First-principles data

crystal	symmetry	system	method	remark	E$_{surf}$ [J/m^2]
ordered PbZr$_{0.5}$Ti$_{0.5}$O$_{3}$	No. 225	(100) surface plane	r2SCAN	perhaps lowered by a distortion	0.9
MgMn$_{2}$(PO$_{4}$)$_{2}$	No. 14	(100) surface plane	r2SCAN+U	-	0.6
U$_{2}$Co$_{3}$Si	No. 194	(0001) surface plane	r2SCAN	-	2.2
AuCrS₂	R-3m, No. 166	(01-12) surface	r2SCAN	-	0.6
ZnGa$_{4}$As$_{4}$S	No. 160	(11$\bar{2}$3) surface plane	r2SCAN+rVV10	may be polar	1.0
SrRuSi2	P21/m	(001) surface	r2SCAN	-	1.0
mercuric telluride	No. 216	(100) surface plane	r2SCAN+rVV10	-	0.2
orthorhombic BeSiN2	Pna21	(110) surface	r2SCAN+rVV10	may be polar	3.0
Sc$_{6}$Zr$_{2}$N	No. 15	(24$\bar{1}$) surface plane	r2SCAN	-	1.4
HgCdSeS	R3m	(02-21) surface	r2SCAN	-	0.4
La$_{2}$NiP$_{2}$	No. 194	(11$\bar{2}$8) surface plane, nonmagnetic calculation	r2SCAN	-	1.1
Sr$_{2}$Pd$_{4}$P$_{3}$	No. 119	(112) surface plane	r2SCAN	-	1.0
Sr3CaGe8	R32	(01-12) surface	r2SCAN	-	0.7
ferroelectric LiTaO3	R3c	(11-20) surface	r2SCAN	perhaps lowered by a distortion	1.4
TiFe$_{7}$	No. 229	(211) surface plane	r2SCAN	-	2.5
W$_{4}$Mo$_{5}$	No. 139	(631) surface plane	r2SCAN	-	3.4
VPd6Al	P4/mmm	(113) surface	r2SCAN	-	1.7
ordered ZnSnSb$_{0.5}$As$_{1.5}$	No. 5	(001) surface plane	r2SCAN+rVV10	-	0.7
CsSn6Te8	P-3	(21-31) surface	r2SCAN+rVV10	-	0.4
Sc3AgS	Pnma	(203) surface	r2SCAN	-	1.2
Ge(TeO$_{3}$)$_{2}$	No. 14	(11$\bar{1}$) surface plane	r2SCAN	-	0.7
AlTi$_{3}$N$_{4}$	No. 221	(100) surface plane	r2SCAN	-	1.4
YSc3Ni4	R-3m	(01-15) surface, no spin	r2SCAN	-	1.4
Sr$_{2}$Rh$_{12}$As$_{7}$	No. 174	(21$\bar{3}$1) surface plane	r2SCAN	-	1.3